Within r²SCAN with half a core hole, an O atom (of a hydroxyl; neighbours Zn at 2.02 Å (which has 4 O), Zn at 2.06 Å (4 O), In at 2.20 Å (5 O); H at 0.990 Å; 0.99 Å from the defect) at interstitial H (charge +1; as a hydroxyl; nearest metals Zn at 2.4 Å, Zn at 2.4 Å, Zn at 2.6 Å, Zn at 2.6 Å and In at 2.6 Å) in amorphous In-Zn mixed oxide with a molar In-to-Zn ratio of 1:3 (remark: such values missed their lab check; a learned potential made the glass) is found to have a shift in the O K-edge absorption threshold with respect to the same atom without the defect of 1.88 eV and an O K-edge absorption centroid shift relative to the same atom without the defect of 1.46 eV. Within r²SCAN with a full core hole, an O atom (of a hydroxyl; neighbours Zn at 2.05 Å (which has 4 O), Zn at 2.06 Å (4 O), Zn at 2.09 Å (4 O); H at 1.005 Å; 1.0 Å from the defect) at interstitial H (charge +1; as a hydroxyl; nearest metals Zn at 2.3 Å, Zn at 2.4 Å, Zn at 2.8 Å, Zn at 2.9 Å and In at 2.9 Å) in amorphous indium gallium zinc oxide with an atomic ratio of In:Ga:Zn = 1:3:6 (remark: such values missed their lab check; a learned potential made the glass) is found to have a shift in the O K-edge absorption threshold with respect to the same atom without the defect of 1.58 eV and an O K-edge absorption centroid shift relative to the same atom without the defect of 0.93 eV. Within LAK with a full core hole on r²SCAN geometries, an O atom (of a hydroxyl; neighbours Ga at 1.92 Å (which has 5 O), Zn at 2.09 Å (4 O), Zn at 2.13 Å (4 O); H at 0.979 Å; 0.98 Å from the defect) at interstitial H (charge +1; as a hydroxyl; nearest metals Zn at 2.4 Å, Zn at 2.4 Å, Zn at 2.4 Å, Ga at 2.4 Å and In at 2.7 Å) in a-InGaZnO4 at a low density of 5.53 g/cm³ (remark: such values missed their lab check; a learned potential made the glass) is found to have a shift in the O K-edge absorption threshold with respect to the same atom without the defect of 1.79 eV and an O K-edge absorption centroid shift relative to the same atom without the defect of 0.77 eV. An O atom (neighbours Zn at 1.97 Å (which has 4 O), In at 2.20 Å (3 O), In at 2.23 Å (6 O), In at 2.41 Å (6 O); 2.62 Å from the defect) at an O vacancy (charge 0; the missing O was bonded to 1 In and 2 Zn; nearest metals In at 1.3 Å, Zn at 1.7 Å, Zn at 2.7 Å, Zn at 2.8 Å and Zn at 3.2 Å) in amorphous indium gallium zinc oxide with an atomic ratio of In:Ga:Zn = 5:1:6 was studied in LAK with a full core hole on r²SCAN geometries (remark: such values missed their lab check; a learned potential made the glass; includes a lasting rearrangement of the glass), where its shift in the O K-edge absorption threshold with respect to the same atom without the defect equals -0.03 eV and its O K-edge absorption centroid shift relative to the same atom without the defect equals -0.22 eV. Within LAK with a full core hole on r²SCAN geometries, an O atom (neighbours Ga at 1.88 Å (which has 5 O), Zn at 1.95 Å (4 O), In at 2.11 Å (6 O); 2.21 Å from the defect) at an O vacancy (charge +2; the missing O was bonded to 1 In and 2 Ga; nearest metals Ga at 2.1 Å, Ga at 2.2 Å, In at 2.8 Å, In at 3.4 Å and In at 3.5 Å) in amorphous indium gallium zinc oxide with an atomic ratio of In:Ga:Zn = 3:1:1 (remark: such values missed their lab check; a learned potential made the glass) is found to have a shift in the O K-edge absorption threshold with respect to the same atom without the defect of 0.01 eV and an O K-edge absorption centroid shift relative to the same atom without the defect of -0.28 eV. An O atom (of a hydroxyl; neighbours Ga at 1.84 Å (which has 4 O), In at 2.15 Å (6 O); H at 0.987 Å; 0.99 Å from the defect) at interstitial H (charge +1; as a hydroxyl; nearest metals Ga at 2.2 Å, Ga at 2.5 Å, In at 2.6 Å, Ga at 2.8 Å and Ga at 3.0 Å) in amorphous In-Ga oxide (In:Ga = 1:5) was studied in r²SCAN with half a core hole (remark: such values missed their lab check; a learned potential made the glass), where its shift in the O K-edge absorption threshold with respect to the same atom without the defect equals 1.81 eV and its O K-edge absorption centroid shift relative to the same atom without the defect equals 1.35 eV.